Simulation summary

formula; space group; case; theory; remark; result
Mn-Rh-Cu compound Mn2Rh9Cu; #123; neutral Rh vacancy (V_Rh) (site 3 of 4), 48 atoms/cell; r2SCAN; doubtful; cell spin magnetic moment 26.64 Bohr magnetons
Ga2AlN3 (gallium aluminum nitride); #115; neutral Ga vacancy (V_Ga) (site 3 of 3), 48 atoms/cell; r2SCAN; -; "mean outward relaxation of the nearest neighbours around the defect 0.182 Å; largest host-atom relaxation distance 0.182 Å"
AlB3P3As; #6; -; HSE06; -; "calculated widest DOS gap near the Fermi level E_F 0.979 eV; calculated ε(lowest unoccupied) − ε(highest occupied) 0.979 eV"
TaS2H; #160; neutral H interstitial (H_i), 28 atoms/cell; HSE06+D3(BJ); -; "calculated widest DOS gap near the Fermi level E_F 2.131 eV; calculated ε(lowest unoccupied) − ε(highest occupied) 0.000 eV"
ordered Rb0.5Na0.5PbSb0.5As0.5; #8; -; PBEsol; -; "average bond length from As to its 3 closest atoms 2.834 Å; average bond length from Sb to its 3 closest atoms 2.984 Å"
HfPtGe (hafnium platinum germanide); #62; (001) surface, film 11.5 angstroms in thickness; r2SCAN; doubtful; workfunction 4.21 eV
SnSeTe; #12; (110) surface, film 15.1 angstroms in thickness; HSE12s+SOC; doubtful: this k-mesh is coarse for a metal; workfunction 4.87 eV
Ga4AlAs5; Cm; (010) surface, 6.0 Å film; HSE06@PBE; -; ionisation energy 5.50 eV